First-principles data

Compound	Case	Theory	In 5p character of the added electron's orbital in the dissociated anion [%]	RMS radius of the excess-electron orbital in the fragmented anion [Å]
gaseous In(NMe3)	name: (trimethylamine)indium	ωB97M-V//ωB97X-D3(BJ)	99	2.7